Simulation summary

According to phonons alone in r2SCAN, at 300 K, La4Ni5Cu2 in P2/m has a mean free path of conduction electrons at 300 K with the r2SCAN meta-GGA of 5.9 nm.

At the phonons alone in r2SCAN, at 300 K level, YMg3Hf12C4N12 in Im-3m shows a mean free path of conduction electrons at 300 K with the r2SCAN meta-GGA of 11.2 nm.

At the phonons alone in r2SCAN, at 300 K level, CsTaMoReTe3 in P21/m shows a mean free path of conduction electrons at 300 K with the r2SCAN meta-GGA of 3.8 nm.

At the phonons alone in r2SCAN, at 300 K level, K2Pt2Ge in C2221 shows a mean free path of conduction electrons at 300 K with the r2SCAN meta-GGA of 6.0 nm.

According to phonons alone in r2SCAN, at 300 K, SmPd5Ag4 in Cmmm has a mean free path of conduction electrons at 300 K with the r2SCAN meta-GGA of 36.5 nm.

At the phonons alone in r2SCAN, at 300 K level, CaNi2Si2 in I4/mmm shows a mean free path of conduction electrons at 300 K with the r2SCAN meta-GGA of 7.9 nm.

According to phonons alone in r2SCAN, at 300 K, LaNiGa2 in Cmcm has a mean free path of conduction electrons at 300 K with the r2SCAN meta-GGA of 6.1 nm.

At the phonons alone in r2SCAN, at 300 K level, MoTc2Si in P4/mmm shows a mean free path of conduction electrons at 300 K with the r2SCAN meta-GGA of 4.7 nm.

According to phonons alone in r2SCAN, at 300 K, CsK7Br2 in R-3m has a mean free path of conduction electrons at 300 K with the r2SCAN meta-GGA of 31.3 nm.

At the phonons alone in r2SCAN, at 300 K level, YCuSn in P63mc shows a mean free path of conduction electrons at 300 K with the r2SCAN meta-GGA of 33.8 nm.

At the phonons alone in r2SCAN, at 300 K level, NiAg5Al2 in P4/mmm shows a mean free path of conduction electrons at 300 K with the r2SCAN meta-GGA of 20.8 nm.

At the phonons alone in r2SCAN, at 300 K level, Ni2Be2P in P3m1 shows a mean free path of conduction electrons at 300 K with the r2SCAN meta-GGA of 15.7 nm.

According to phonons alone in r2SCAN, at 300 K, ScTi2B4C in R-3m has a mean free path of conduction electrons at 300 K with the r2SCAN meta-GGA of 17.7 nm.

At the phonons alone in r2SCAN, at 300 K level, Ni3Be5 in Im-3m shows a mean free path of conduction electrons at 300 K with the r2SCAN meta-GGA of 9.1 nm.

According to phonons alone in r2SCAN, at 300 K, Lu3Sc4MgIr8 in P4/mmm has a mean free path of conduction electrons at 300 K with the r2SCAN meta-GGA of 82.2 nm.

According to phonons alone in r2SCAN, at 300 K, Sc2Cu3Zn8Al6 in R-3m has a mean free path of conduction electrons at 300 K with the r2SCAN meta-GGA of 14.3 nm.